DFT results

Q: What does hybrid DFT (HSE06) give for Co2Pt (I4_1/amd, tetragonal)?
A: The calculated E_g is 0.0 eV.

Q: What does hybrid DFT (HSE06) give for Tl3YNp2Te6 (C2/m, monoclinic)?
A: The calculated E_g is 1.0 eV.

Q: What does DFT (r2SCAN) give for BiAuOSe (P21)?
A: The calculated E_g is 1.4 eV.

Q: What does hybrid DFT (HSE06) give for C14H15N3O4 (P-1, triclinic)?
A: The calculated E_g is 2.6 eV.

Task: estimate the r2SCAN+rVV10 result for YSc2Sb (Cmcm, orthorhombic).
Answer: calculated E_g 0.0 eV

Task: estimate the hybrid DFT (HSE06) result for CaHf3Zr2N6 (C2/m, monoclinic).
Answer: calculated E_g 0.0 eV

Q: What does hybrid DFT (HSE06) give for Gd5V2O12 (C2, monoclinic)?
A: The calculated E_g is 2.7 eV.

Task: estimate the hybrid DFT (HSE06) result for MgScInSe3 (Cmcm, orthorhombic).
Answer: calculated E_g 1.9 eV